Within r2SCAN, CaMg2Ge2 (space group P4/nmm, no. 129) is found to have a cell volume per atom of 22.3 A^3/atom. HfTaMo6 (space group Amm2) was studied in r2SCAN, where its modulus of elasticity in shear equals 93.1 GPa, its modulus of elasticity in tension equals 247 GPa, its Poisson's ratio (μ) equals 0.33, its calculated density equals 11.8 g/cm³, its bulk modulus B equals 238 GPa and its universal elastic anisotropy (A_U) equals 0.39. Within r2SCAN, Nb6RhGa (space group Pm-3, no. 200) is found to have an electric field gradient V_zz at Nb of 8.48 ×10²¹ V/m², an EFG asymmetry parameter η at the Nb site of 0.84, an absolute value of eQV_zz/h at the niobium nucleus of 65.6 MHz, a highest Nb NQR frequency of 10.3 MHz, an electric field gradient V_zz at Rh of 0.00 ×10²¹ V/m² and an electric field gradient V_zz at Ga of 0.00 ×10²¹ V/m². Rb4ZnSb2 (space group R-3m, no. 166) was studied in HSE06, where its computed band gap E_g equals 1.44 eV. Hf2IrIn (space group P4/mmm, no. 123) was studied in r2SCAN, where its formation energy from the elements equals -0.59 eV/atom. Within r2SCAN, YNbSi (space group I4/mmm, no. 139) is found to have a volume-normalized absorption cross section of a small nanosphere in water (400–700 nm) of 15 μm²/μm³ and a volume-normalized absorption cross section of a small nanosphere in water (700–1350 nm) of 6.5 μm²/μm³. Li2SrNbF8 (space group I-4, no. 82) was studied in r²SCAN shifted to the HSE06 gap, where its long-wavelength limit of the optical refractive index n_∞ equals 1.52, its electronic part of the relative permittivity (ε_el) equals 2.31, its refractive index at 589 nm equals 1.53, its Δn (long-wavelength limit) equals 0.018, its Δn(589 nm) equals 0.019 and its V-number equals 75. Y3RuIr2 (space group P-3m1, no. 164) was studied in r2SCAN, where its average partial charge on yttrium by Bader partitioning equals 1.64 e, its average partial charge on ruthenium by Bader partitioning equals -1.24 e and its average partial charge on iridium by Bader partitioning equals -1.83 e. Li3BaSr2BiSb2 (space group Amm2, no. 38) was studied in r²SCAN+rVV10, where its electron effective mass m_e* along the a direction equals 0.15 m_0, its electron effective mass along c equals 0.98 m_0 and its electron effective mass along b equals 1.1 m_0. CrMnAl24 (space group C2/m) was studied in r2SCAN, where its Cr 3d partial density of states at the Fermi level per eV per Cr atom equals 0.72, its Mn 3d partial density of states at the Fermi level per eV per Mn atom equals 0.51 and its Al 3p partial density of states at the Fermi level per eV per Al atom equals 0.15. Within r2SCAN, SrPuGe (space group P4/nmm, no. 129) is found to have an average partial charge on strontium by Bader partitioning of 1.29 e, an average partial charge on plutonium by Bader partitioning of 0.60 e and an average partial charge on germanium by Bader partitioning of -1.89 e. FeAuCl5 (space group P-1) was studied in r²SCAN+U+rVV10, where its electronic DOS at the Fermi energy equals 0.041 per eV per atom.